compound	case	theory	remark	result
Zn and Hf co-doped wurtzite GaN (4.17% and 4.17% of cation sites, respectively)	single-domain, fully relaxed Ga44Zn2Hf2N48 supercell, one special quasi-random structure	r2SCAN+rVV10	this method missed its lab check	piezoelectric strain coefficient d33 3.3 pm/V; piezoelectric strain coefficient d31 -1.6 pm/V; piezoelectric strain coefficient d15 -3.3 pm/V; clamped-film piezoelectric coefficient d33,f along c 2.38 pm/V
Be and Si co-doped wurtzite AlN (12.5% and 12.5% of cation sites, respectively)	single-domain, fully relaxed Al36Be6Si6N48 supercell, one special quasi-random structure	r2SCAN+rVV10	this method missed its lab check	piezoelectric strain coefficient d33 4.3 pm/V; piezoelectric strain coefficient d31 -1.7 pm/V; piezoelectric strain coefficient d15 -2.0 pm/V; clamped-film piezoelectric coefficient d33,f along c 3.32 pm/V
polar orthorhombic (Pca21) ZrO2 with Y on 3.12% of the cation sites, Ga on 3.12% of the cation sites and compensating vacancies on 1.56% of the O sites	stress-free, one quasi-random Zr30YGaO63 cell, single domain, axis 1 the long one and 3 along the polarization as counted from fluorite	DFT (LDA)	not checked against measurements	piezoelectric strain coefficient d33 -2.9 pm/V; piezoelectric strain coefficient d31 2.1 pm/V; piezoelectric strain coefficient d32 -3.6 pm/V; piezoelectric strain coefficient d15 0.3 pm/V; piezoelectric strain coefficient d24 13.0 pm/V; clamped-film piezoelectric coefficient d33,f along c -3.57 pm/V
wurtzite AlN with Mg on 8.33% of the cation sites and Zr on 8.33% of the cation sites	stress-free, one quasi-random Al40Mg4Zr4N48 cell, single domain	DFT-PBEsol	the same calculation in r2SCAN+rVV10 missed its lab check	piezoelectric strain coefficient d33 10.7 pm/V; piezoelectric strain coefficient d31 -4.1 pm/V; piezoelectric strain coefficient d15 -3.5 pm/V; clamped-film piezoelectric coefficient d33,f along c 7.27 pm/V